{"formula": "CsNbF6(11-20)", "sg": "R-3", "case": "12.0 Å thin film", "xc": "rSCAN", "remark": "doubtful: it includes the strain energy of another functional's geometry", "surface energy [J m⁻²]": 0.10}
{"formula": "InScS3", "sg": "P63/mmc", "case": "(10-10) surface, 14.4 Å film", "xc": "rev-vdW-DF2", "remark": "doubtful: it includes the strain energy of another functional's geometry", "surface energy [J m⁻²]": 0.63}
{"formula": "SrCu2Sb2(110)", "sg": "P4/nmm", "case": "9.0 Å thin film", "xc": "PBEsol", "surface energy [J m⁻²]": 0.71}
{"formula": "beta-Ge3N4", "sg": "P63/m", "case": "(0001) surface, 6.2 Å film", "xc": "PBEsol", "surface energy [J m⁻²]": 2.08}
{"formula": "clinopyroxene MgGeO3", "sg": "C2/c", "case": "(001) surface, 10.2 Å film", "xc": "PBEsol", "surface energy [J m⁻²]": 1.12}
{"formula": "TiNbO4(100)", "sg": "Cmmm", "case": "9.9 Å thin film", "xc": "LDA", "remark": "doubtful: it includes the strain energy of another functional's geometry", "surface energy [J m⁻²]": 1.26}
{"formula": "AuCu4(10-11)", "sg": "R-3m", "case": "6.9 Å thin film", "xc": "vdW-DF-C09", "remark": "doubtful: it includes the strain energy of another functional's geometry", "surface energy [J m⁻²]": 1.91, "measured": "Cu0.8Au0.2 (alloy): mean surface energy = 1.16 J/m² (1123 K)"}
{"formula": "HfGeO4(100)", "sg": "I-4m2", "case": "7.7 Å thin film", "xc": "PBE", "surface energy [J m⁻²]": 0.82}
{"formula": "ordered TiSi0.5Ge1.5(100)", "sg": "C2", "case": "8.6 Å thin film", "xc": "PET-OMAD-S (machine-learned potential)", "surface energy [J m⁻²]": 1.61}
{"formula": "hcp Li", "sg": "P63/mmc", "case": "(0001) surface, 12.7 Å film", "xc": "MEAM (force field)", "surface energy [J m⁻²]": 0.37}
{"formula": "In2GaAlSb4(11-20)", "sg": "P3m1", "case": "6.7 Å thin film", "xc": "MACE-MPA-0 (machine-learned potential)", "surface energy [J m⁻²]": 0.36}
{"formula": "Au2AgPd(11-20)", "sg": "P-6m2", "case": "7.2 Å thin film", "xc": "EAM (force field)", "surface energy [J m⁻²]": 1.27}